First-principles data

Q: What does transition-state theory with Eckart tunneling on CCSD(T)//ωB97X-D3(BJ) give for the gas-phase silylation reaction ZnCl2 + Si2H6 → Zn(SiH3)Cl + SiH3Cl (remark: not checked against measurements; its basis overbinds saddles with such heavy atoms, so the barrier is probably too low)?
A: The log10 of the high-pressure-limit rate constant (cm³ molecule⁻¹ s⁻¹) at 100 °C is -30.9, the log10 of the high-pressure-limit rate constant (cm³ molecule⁻¹ s⁻¹) at 200 °C is -27.2, the log10 of the high-pressure-limit rate constant (cm³ molecule⁻¹ s⁻¹) at 300 °C is -24.7 and the log10 of the high-pressure-limit rate constant (cm³ molecule⁻¹ s⁻¹) at 400 °C is -22.9.

Task: estimate the transition-state theory with Eckart tunneling on r²SCAN-D4//ωB97X-D3(BJ) result for the vapor-phase conversion of BBr3 and AlCl3 into BBr2Cl and AlBrCl2 by exchange of ligands (remark: not checked against measurements; overstated, as the saddle lies below the reactants).
Answer: log10 of the high-pressure-limit rate constant (cm³ molecule⁻¹ s⁻¹) at 100 °C -11.8, log10 of the high-pressure-limit rate constant (cm³ molecule⁻¹ s⁻¹) at 200 °C -12.4, log10 of the high-pressure-limit rate constant (cm³ molecule⁻¹ s⁻¹) at 300 °C -12.9 and log10 of the high-pressure-limit rate constant (cm³ molecule⁻¹ s⁻¹) at 400 °C -13.1

Task: estimate the transition-state theory with Eckart tunneling on r²SCAN-D4//ωB97X-D3(BJ) result for the gas-phase reaction Si(CH3)3(NHSi(CH3)3) + HOSiH2OSiH2OH → Si(CH3)3(OSiH2OSiH2OH) + Si(CH3)3(NH2) (path: proton relay through the neighboring OH; second reactant: a molecular model of a pair of neighbouring silanols; surface modeled: silica) (remark: not checked against measurements; the direct proton transfer may be lower; part of the path wasn't followed, so the barrier may be higher).
Answer: log10 of the high-pressure-limit rate constant (cm³ molecule⁻¹ s⁻¹) at 100 °C -25.8, log10 of the high-pressure-limit rate constant (cm³ molecule⁻¹ s⁻¹) at 200 °C -24.2, log10 of the high-pressure-limit rate constant (cm³ molecule⁻¹ s⁻¹) at 300 °C -23.2 and log10 of the high-pressure-limit rate constant (cm³ molecule⁻¹ s⁻¹) at 400 °C -22.4

Q: What does transition-state theory with Eckart tunneling on PBE0-D3(BJ)//ωB97X-D3(BJ) give for the gas-phase silylation reaction MoO2F2 + SiH2Cl2 → MoO2(SiHCl2)F + HF (remark: not checked against measurements)?
A: The log10 of the high-pressure-limit rate constant (cm³ molecule⁻¹ s⁻¹) at 100 °C is -36.2, the log10 of the high-pressure-limit rate constant (cm³ molecule⁻¹ s⁻¹) at 200 °C is -31.6, the log10 of the high-pressure-limit rate constant (cm³ molecule⁻¹ s⁻¹) at 300 °C is -28.5 and the log10 of the high-pressure-limit rate constant (cm³ molecule⁻¹ s⁻¹) at 400 °C is -26.3.

Q: What does transition-state theory with Eckart tunneling on PW6B95-D3(BJ)//ωB97X-D3(BJ) give for the gas-phase reaction Hf(CH3O)3Cp + SiH3NHSiH3 → Hf(N(SiH3)2)(CH3O)3 + CpH (second reactant: a molecular model of an imide bridge; surface modeled: silicon nitride) (remark: not checked against measurements)?
A: The log10 of the high-pressure-limit rate constant (cm³ molecule⁻¹ s⁻¹) at 100 °C is -30.4, the log10 of the high-pressure-limit rate constant (cm³ molecule⁻¹ s⁻¹) at 200 °C is -27.6, the log10 of the high-pressure-limit rate constant (cm³ molecule⁻¹ s⁻¹) at 300 °C is -25.6 and the log10 of the high-pressure-limit rate constant (cm³ molecule⁻¹ s⁻¹) at 400 °C is -24.2.

Q: What does transition-state theory with Eckart tunneling on ωB97M-V//ωB97X-D3(BJ) give for the gas-phase reaction Al(CH3)3 + Si(OH)(OSiH3)3 → Al(OSi(OSiH3)3)(CH3)2 + CH4 (second reactant: a molecular model of a lone silanol; surface modeled: silica) (remark: not checked against measurements; overstated, as the saddle lies below the reactants)?
A: The log10 of the high-pressure-limit rate constant (cm³ molecule⁻¹ s⁻¹) at 100 °C is -12.9, the log10 of the high-pressure-limit rate constant (cm³ molecule⁻¹ s⁻¹) at 200 °C is -13.6, the log10 of the high-pressure-limit rate constant (cm³ molecule⁻¹ s⁻¹) at 300 °C is -14.1 and the log10 of the high-pressure-limit rate constant (cm³ molecule⁻¹ s⁻¹) at 400 °C is -14.3.

Task: estimate the transition-state theory with Eckart tunneling on PW6B95-D3(BJ)//ωB97X-D3(BJ) result for the gas-phase protolysis MoH2Cp2 + HI → MoH2CpI + CpH (remark: the same calculation in ωB97M-V missed its lab check on rates).
Answer: log10 of the high-pressure-limit rate constant (cm³ molecule⁻¹ s⁻¹) at 100 °C -25.6, log10 of the high-pressure-limit rate constant (cm³ molecule⁻¹ s⁻¹) at 200 °C -22.8, log10 of the high-pressure-limit rate constant (cm³ molecule⁻¹ s⁻¹) at 300 °C -21.2 and log10 of the high-pressure-limit rate constant (cm³ molecule⁻¹ s⁻¹) at 400 °C -20.0

Q: What does transition-state theory with Eckart tunneling on PW6B95-D3(BJ)//ωB97X-D3(BJ) (ωB97X-V for some structures) give for the gas-phase oxidative addition MoCp(CO)(NO) + NH3 → MoH(NH2)Cp(CO)(NO) (remark: the same calculation in ωB97M-V missed its lab check on rates; may be far slower at low pressure; the pair may be trapped as a complex)?
A: The log10 of the high-pressure-limit rate constant (cm³ molecule⁻¹ s⁻¹) at 100 °C is -15.7, the log10 of the high-pressure-limit rate constant (cm³ molecule⁻¹ s⁻¹) at 200 °C is -15.3, the log10 of the high-pressure-limit rate constant (cm³ molecule⁻¹ s⁻¹) at 300 °C is -14.9 and the log10 of the high-pressure-limit rate constant (cm³ molecule⁻¹ s⁻¹) at 400 °C is -14.7.

Q: What does transition-state theory with Eckart tunneling on ωB97M-V//ωB97X-D3(BJ) give for the gas-phase ligand exchange Mo(CH2CHCH2)Cp(CO)2 + AlCl3 → Mo(CH2CHCH2)Cl(CO)2 + AlCpCl2 (remark: not checked against measurements; in ωB97M-V at 300 °C it's limited by the products' separation, so only an upper bound)?
A: The log10 of the high-pressure-limit rate constant (cm³ molecule⁻¹ s⁻¹) at 100 °C is -31.6, the log10 of the high-pressure-limit rate constant (cm³ molecule⁻¹ s⁻¹) at 200 °C is -26.5, the log10 of the high-pressure-limit rate constant (cm³ molecule⁻¹ s⁻¹) at 300 °C is -23.1 and the log10 of the high-pressure-limit rate constant (cm³ molecule⁻¹ s⁻¹) at 400 °C is -20.8.

Q: What does transition-state theory with Eckart tunneling on PW6B95-D3(BJ)//ωB97X-D3(BJ) give for the gas-phase oxidative addition WCp2 + NH3 → WH(NH2)Cp2 (remark: the same calculation in ωB97M-V missed its lab check on rates; needs a change of spin, so may be far slower; may be far slower at low pressure; strong spin-orbit coupling is left out)?
A: The log10(k∞/cm³ molecule⁻¹ s⁻¹) at 100 °C on the singlet surface is -17.7, the log10(k∞/cm³ molecule⁻¹ s⁻¹) at 200 °C on the singlet surface is -17.0, the log10(k∞/cm³ molecule⁻¹ s⁻¹) at 300 °C on the singlet surface is -16.4 and the log10(k∞/cm³ molecule⁻¹ s⁻¹) at 400 °C on the singlet surface is -16.0.

Task: estimate the transition-state theory with Eckart tunneling on PW6B95-D3(BJ)//ωB97X-D3(BJ) result for the gas-phase reaction Ti(N(CH3)2)4 + Si(OH)(NH2)3 → Ti(OSi(NH2)3)(N(CH3)2)3 + HN(CH3)2 (second reactant: a molecular model of a silanol on nitride; surface modeled: silicon nitride) (remark: not checked against measurements; overstated, as the saddle lies below the reactants).
Answer: log10 of the high-pressure-limit rate constant (cm³ molecule⁻¹ s⁻¹) at 100 °C -14.6, log10 of the high-pressure-limit rate constant (cm³ molecule⁻¹ s⁻¹) at 200 °C -15.2, log10 of the high-pressure-limit rate constant (cm³ molecule⁻¹ s⁻¹) at 300 °C -15.4 and log10 of the high-pressure-limit rate constant (cm³ molecule⁻¹ s⁻¹) at 400 °C -15.6

Task: estimate the transition-state theory with Eckart tunneling on ωB97M-V//ωB97X-D3(BJ) result for gas-phase abstraction from RhCl3 by SiH3 to form RhCl2 and SiH3Cl (remark: not checked against measurements; in ωB97M-V at 300 °C it's limited by collisions, so only an upper bound; a ground state's spin is unsure; needs a change of spin, so may be far slower; overstated, as the saddle lies below the reactants).
Answer: common logarithm of the second-order rate constant k∞ in cm³/(molecule·s) at 100 °C via the doublet pathway -9.4, common logarithm of the second-order rate constant k∞ in cm³/(molecule·s) at 200 °C via the doublet pathway -9.3, common logarithm of the second-order rate constant k∞ in cm³/(molecule·s) at 300 °C via the doublet pathway -9.3 and common logarithm of the second-order rate constant k∞ in cm³/(molecule·s) at 400 °C via the doublet pathway -9.2

Q: What does transition-state theory with Eckart tunneling on CCSD(T)//ωB97X-D3(BJ) give for the gas-phase reaction between MoO2F2 and H2O yielding the addition product MoO(OH)2F2 (remark: not checked against measurements; may be far slower at low pressure; its basis overbinds saddles with such heavy atoms, so the barrier is probably too low)?
A: The log10 of the high-pressure-limit rate constant (cm³ molecule⁻¹ s⁻¹) at 100 °C is -22.9, the log10 of the high-pressure-limit rate constant (cm³ molecule⁻¹ s⁻¹) at 200 °C is -21.1, the log10 of the high-pressure-limit rate constant (cm³ molecule⁻¹ s⁻¹) at 300 °C is -19.8 and the log10 of the high-pressure-limit rate constant (cm³ molecule⁻¹ s⁻¹) at 400 °C is -18.8.

Q: What does transition-state theory with Eckart tunneling on PW6B95-D3(BJ)//ωB97X-D3(BJ) give for the gas-phase protolysis RhCp(CO)2 + HCOOH → Rh(HCOO)(CO)2 + CpH (remark: the same calculation in ωB97M-V missed its lab check on rates; part of the path wasn't followed, so the barrier may be higher)?
A: The log10 of the high-pressure-limit rate constant (cm³ molecule⁻¹ s⁻¹) at 100 °C is -28.8, the log10 of the high-pressure-limit rate constant (cm³ molecule⁻¹ s⁻¹) at 200 °C is -26.0, the log10 of the high-pressure-limit rate constant (cm³ molecule⁻¹ s⁻¹) at 300 °C is -24.1 and the log10 of the high-pressure-limit rate constant (cm³ molecule⁻¹ s⁻¹) at 400 °C is -22.7.

Q: What does transition-state theory with Eckart tunneling on PBE0-D3(BJ)//ωB97X-D3(BJ) give for the vapor-phase conversion of VOCl3 and AlH3 into VH(O)Cl2 and AlH2Cl by exchange of ligands (remark: not checked against measurements; in ωB97M-V at 300 °C it's limited by collisions, so only an upper bound; overstated, as the saddle lies below the reactants; the pair may be trapped as a complex)?
A: The log10 of the high-pressure-limit rate constant (cm³ molecule⁻¹ s⁻¹) at 100 °C is -9.4, the log10 of the high-pressure-limit rate constant (cm³ molecule⁻¹ s⁻¹) at 200 °C is -9.3, the log10 of the high-pressure-limit rate constant (cm³ molecule⁻¹ s⁻¹) at 300 °C is -9.4 and the log10 of the high-pressure-limit rate constant (cm³ molecule⁻¹ s⁻¹) at 400 °C is -9.6.

Q: What does transition-state theory with Eckart tunneling on PW6B95-D3(BJ)//ωB97X-D3(BJ) give for the gas-phase oxidative addition Pt(CH3)2 + SiH2Cl2 → Pt(SiH2Cl)(CH3)2Cl (remark: the same calculation in ωB97M-V missed its lab check on rates; overstated, as the saddle lies below the reactants; may be far slower at low pressure)?
A: The log10 of the high-pressure-limit rate constant (cm³ molecule⁻¹ s⁻¹) at 100 °C is -9.6, the log10 of the high-pressure-limit rate constant (cm³ molecule⁻¹ s⁻¹) at 200 °C is -9.7, the log10 of the high-pressure-limit rate constant (cm³ molecule⁻¹ s⁻¹) at 300 °C is -10.4 and the log10 of the high-pressure-limit rate constant (cm³ molecule⁻¹ s⁻¹) at 400 °C is -11.0.

Q: What does transition-state theory with Eckart tunneling on r²SCAN-D4//ωB97X-D3(BJ) give for the gas-phase reaction Hf(CH3)2Cp2 + cyclo[OSiH2OSiH2OSiH2] → Hf(OSiH2OSiH2OSiH2(cyclo[CHCHCHCHCH]))(CH3)2Cp (second reactant: a molecular model of a siloxane ring of three Si; surface modeled: silica) (remark: not checked against measurements; another of the model's groups binds in the highest saddle, which may lie too low)?
A: The log10 of the high-pressure-limit rate constant (cm³ molecule⁻¹ s⁻¹) at 100 °C is -37.9, the log10 of the high-pressure-limit rate constant (cm³ molecule⁻¹ s⁻¹) at 200 °C is -33.2, the log10 of the high-pressure-limit rate constant (cm³ molecule⁻¹ s⁻¹) at 300 °C is -30.1 and the log10 of the high-pressure-limit rate constant (cm³ molecule⁻¹ s⁻¹) at 400 °C is -27.9.

Q: What does transition-state theory with Eckart tunneling on PW6B95-D3(BJ)//ωB97X-D3(BJ) give for the vapor-phase conversion of Rh(CH2CHCH2)(CO)2 and Al(CH3)3 into Rh(CH3)(CO)2 and Al(CH2CHCH2)(CH3)2 by exchange of ligands (remark: not checked against measurements; in ωB97M-V at 300 °C it's limited by the products' separation, so only an upper bound)?
A: The log10 of the high-pressure-limit rate constant (cm³ molecule⁻¹ s⁻¹) at 100 °C is -29.1, the log10 of the high-pressure-limit rate constant (cm³ molecule⁻¹ s⁻¹) at 200 °C is -24.6, the log10 of the high-pressure-limit rate constant (cm³ molecule⁻¹ s⁻¹) at 300 °C is -21.6 and the log10 of the high-pressure-limit rate constant (cm³ molecule⁻¹ s⁻¹) at 400 °C is -19.5.

Q: What does transition-state theory with Eckart tunneling on CCSD(T)//ωB97X-D3(BJ) give for the gas-phase silylation reaction Nb(CH3)3Cl2 + SiH4 → Nb(SiH3)(CH3)3Cl + HCl (remark: not checked against measurements; its basis overbinds saddles with such heavy atoms, so the barrier is probably too low)?
A: The log10 of the high-pressure-limit rate constant (cm³ molecule⁻¹ s⁻¹) at 100 °C is -37.7, the log10 of the high-pressure-limit rate constant (cm³ molecule⁻¹ s⁻¹) at 200 °C is -32.3, the log10 of the high-pressure-limit rate constant (cm³ molecule⁻¹ s⁻¹) at 300 °C is -28.8 and the log10 of the high-pressure-limit rate constant (cm³ molecule⁻¹ s⁻¹) at 400 °C is -26.3.

Task: estimate the transition-state theory with Eckart tunneling on PW6B95-D3(BJ)//ωB97X-D3(BJ) result for the vapor-phase conversion of SiHCl3 and SiH3N(CH3)2 into SiHCl2N(CH3)2 and SiH3Cl by exchange of ligands (remark: not checked against measurements; part of the path wasn't followed, so the barrier may be higher).
Answer: log10 of the high-pressure-limit rate constant (cm³ molecule⁻¹ s⁻¹) at 100 °C -22.9, log10 of the high-pressure-limit rate constant (cm³ molecule⁻¹ s⁻¹) at 200 °C -21.4, log10 of the high-pressure-limit rate constant (cm³ molecule⁻¹ s⁻¹) at 300 °C -20.4 and log10 of the high-pressure-limit rate constant (cm³ molecule⁻¹ s⁻¹) at 400 °C -19.7

Task: estimate the transition-state theory with Eckart tunneling on CCSD(T)//ωB97X-D3(BJ) result for the gas-phase reaction between MoO2Cl2 and H2O yielding the addition product MoO(OH)2Cl2 (remark: not checked against measurements; may be far slower at low pressure; its basis overbinds saddles with such heavy atoms, so the barrier is probably too low).
Answer: log10 of the high-pressure-limit rate constant (cm³ molecule⁻¹ s⁻¹) at 100 °C -25.4, log10 of the high-pressure-limit rate constant (cm³ molecule⁻¹ s⁻¹) at 200 °C -23.1, log10 of the high-pressure-limit rate constant (cm³ molecule⁻¹ s⁻¹) at 300 °C -21.4 and log10 of the high-pressure-limit rate constant (cm³ molecule⁻¹ s⁻¹) at 400 °C -20.3

Task: estimate the transition-state theory with Eckart tunneling on ωB97M-V//ωB97X-D3(BJ) result for the gas-phase reaction H2O + cyclo[OSiH2OSiH2OSiH2] → HOSiH2OSiH2OSiH2OH (second reactant: a molecular model of a siloxane ring of three Si; surface modeled: silica) (remark: not checked against measurements).
Answer: log10 of the high-pressure-limit rate constant (cm³ molecule⁻¹ s⁻¹) at 100 °C -27.7, log10 of the high-pressure-limit rate constant (cm³ molecule⁻¹ s⁻¹) at 200 °C -24.5, log10 of the high-pressure-limit rate constant (cm³ molecule⁻¹ s⁻¹) at 300 °C -22.4 and log10 of the high-pressure-limit rate constant (cm³ molecule⁻¹ s⁻¹) at 400 °C -20.9

Task: estimate the transition-state theory with Eckart tunneling on ωB97M-V//ωB97X-D3(BJ) result for the gas-phase ligand exchange Ni(CH2CHCH2)Cp + Zn(C2H5)2 → Ni(C2H5)Cp + Zn(CH2CHCH2)(C2H5) (remark: not checked against measurements).
Answer: log10 of the high-pressure-limit rate constant (cm³ molecule⁻¹ s⁻¹) at 100 °C -21.9, log10 of the high-pressure-limit rate constant (cm³ molecule⁻¹ s⁻¹) at 200 °C -19.1, log10 of the high-pressure-limit rate constant (cm³ molecule⁻¹ s⁻¹) at 300 °C -17.8 and log10 of the high-pressure-limit rate constant (cm³ molecule⁻¹ s⁻¹) at 400 °C -17.5

Q: What does transition-state theory with Eckart tunneling on CCSD(T)//ωB97X-D3(BJ) give for the gas-phase protolysis BCl3 + H2O2 → BCl2OOH + HCl (remark: the same calculation in ωB97M-V missed its lab check on rates)?
A: The log10 of the high-pressure-limit rate constant (cm³ molecule⁻¹ s⁻¹) at 100 °C is -21.5, the log10 of the high-pressure-limit rate constant (cm³ molecule⁻¹ s⁻¹) at 200 °C is -19.9, the log10 of the high-pressure-limit rate constant (cm³ molecule⁻¹ s⁻¹) at 300 °C is -18.8 and the log10 of the high-pressure-limit rate constant (cm³ molecule⁻¹ s⁻¹) at 400 °C is -18.0.